Calculated properties

Compound & Space group & Theory & Remark & Mean electron effective mass [electron masses] \\
\hline
orthorhombic indium gallium aluminum phosphide InGaAlP3 & Imm2, No. 44 & r²SCAN & doubtful & 0.37 \\